Simulation summary

WC gives alpha-AgGaO₂ (R-3m, rhombohedral) a calculated VBM–CBM gap of 0.60 eV. Experimentally, AgGaO2 (R-3m) has a band gap of 2.38 eV (α, delafossite). HSE06 gives Al2 Ga1 P3 (Cc, monoclinic) (-2% strain applied along the [100] axis) a calculated minimum direct band gap of 2.593 eV, a harmonic mean of the directional hole effective masses of 0.321 m0, an E_strain of 3.653 meV per atom and a tension-positive uniaxial stress of -2.775 GPa. rVV10 gives C₁₈H₁₂N₂Se₂ (P-1, triclinic) an electronic DOS in a window of about ±0.4 eV centered on the Fermi energy of 0.070 states/eV per atom. PBEsol+DMFT gives Re8 V1 (I4/mmm, tetragonal) a largest paramagnetic-state d-shell local moment at long times of 0.154 μ_B, a maximum instantaneous local moment of a d shell of 1.739 μ_B and a quasiparticle mass renormalisation of 1.030. HSEsol gives Ag2 Co1 S4 Sn1 (I-4, tetragonal) (biaxial ε∥ = -0.5%, (001) plane) a calculated VBM–CBM gap of 1.80 eV. optPBE-vdW predicts that Cr1 Mn1 O8 Sb2 (Cmmm, orthorhombic) has a net spin moment of 0.57 μB/atom. r2SCAN predicts that Co1 Hf3 S1 Se1 Ti3 (P-6, hexagonal) (biaxial ε∥ = -0.8%, (0001) plane) has an electronic DOS in a window of about ±0.2 eV centered on the Fermi energy of 0.560 states/eV per atom, an E_strain of 1.544 meV per atom and a ⟨σ∥⟩ (tension positive) of -2.038 GPa. LDA gives Cr4 Mo2 V3 (P-3m1, trigonal) (remark: doubtful: it includes the strain energy of another functional's geometry) a formation energy from the elements of -0.04 eV atom⁻¹. PET-OMat-S (machine-learned potential) predicts that Ge1 Si8 Sn3 (Cm, monoclinic) (-0.75% strain applied along the [001] axis) has an E_strain of 0.351 meV per atom and a tension-positive uniaxial stress of -0.584 GPa. HSE06+D3 gives C₁₀H₈As₃O₆V (C2, monoclinic) (remark: doubtful: it relaxed to a cell whose proportions differ from the given one's by over 8%) a calculated VBM–CBM gap of 2.90 eV. LDA gives Fe1 Mn1 Pd1 Rh1 (I-4m2, tetragonal) an electronic DOS in a window of about ±0.2 eV centered on the Fermi energy of 0.889 states/eV per atom, an avg. Fermi velocity vF of 2.742 10⁵ m/s and a maximum site-projected spin moment of 2.988 μ_B. r²SCAN-L gives Co4 Ti1 V1 (F-43m, cubic) an electronic DOS in a window of about ±0.2 eV centered on the Fermi energy of 1.237 states/eV per atom, a spin polarization P close to the Fermi level of 9.39 % and a maximum site-projected spin moment of 1.357 μ_B. DD-PBE0 predicts that CaCN2 (P63/mmc) has a calculated VBM–CBM gap of 5.87 eV. r2SCAN gives C2 Cd1 Hf3 (P6₃/mmc, hexagonal) an average volume per atom of 15.8 Å³ per atom. TPSS predicts that O2 Ru1 (P4₂/mnm, tetragonal) has an electronic DOS in a window of about ±0.2 eV centered on the Fermi energy of 0.536 states/eV per atom. r2SCAN gives β-tungsten oxide (W₁₀O₂₉) (shear strain of +2.4% between the [001] and [010] directions) (remark: doubtful: the result may have an error that comes from the set-up or the analysis) a distance from oxygen to the furthest atom in its first coordination sphere of 2.231 Å. r2SCAN gives B1 Fe2 Ni1 (I-4, tetragonal) (+1% strain applied along the [001] axis) an average strain perpendicular to the loading direction of -0.249 %. PBEsol gives F6 Pt1 Tl2 (P-3m1, trigonal) (-1.5% strain applied along the [1-100] axis) a median energy of optical transitions of 6.839 eV, an E_strain of 0.681 meV per atom and a tension-positive uniaxial stress of -0.455 GPa. AK13 gives Mg1 Pb3 S4 (C2/m, monoclinic) a harmonic mean of the directional hole effective masses of 0.317 m0. HSE06 predicts that Ti3Au (P4/mmm) (remark: doubtful: it includes the strain energy of another functional's geometry) has a formation energy from the elements of -0.22 eV atom⁻¹. MS-PBEl gives C₄H₁₀Se (P1, triclinic) (remark: doubtful: it includes the strain energy of another functional's geometry) a formation energy from the elements of -0.15 eV atom⁻¹. r2SCAN predicts that Sr (Im-3m) has an electronic DOS in a window of about ±0.2 eV centered on the Fermi energy of 1.563 states/eV per atom and an avg. Fermi velocity vF of 2.863 10⁵ m/s. r2SCAN predicts that ordered Mg₀.₂₅Cd₀.₂₅Zn₀.₅Te (P3m1, trigonal) has a formation energy from the elements of -0.66 eV atom⁻¹. B1WC gives Li6WO6 (R-3) an average volume per atom of 9.3 Å³ per atom. RPA@r²SCAN predicts that PtPdAgGa (P4mm) has a formation energy from the elements of -0.45 eV atom⁻¹. r2SCAN gives CoSn4 (Ccce) an electronic DOS in a window of about ±0.2 eV centered on the Fermi energy of 0.373 states/eV per atom. PBEsol gives Ge1 Ir3 (Pm-3m, cubic) a formation energy from the elements of 0.04 eV atom⁻¹. vdW-DF-C09 gives CdHgZnTe3 (I4mm) (at 1 GPa) an electronic DOS in a window of about ±0.2 eV centered on the Fermi energy of 0.457 states/eV per atom. r2SCAN gives Hg2 Pb2 Sn1 Te5 (R3m, rhombohedral) a formation energy from the elements of -0.27 eV atom⁻¹. r2SCAN gives Cd1 F1 H1 O1 (Pmn2₁, orthorhombic) an average volume per atom of 11.6 Å³ per atom. r2SCAN gives Mg2InVO6 (R3) a harmonic mean of the directional hole effective masses of 1.276 m0. PBEsol predicts that Al3 As3 Ga4 P4 (R3m, rhombohedral) has an average volume per atom of 21.3 Å³ per atom.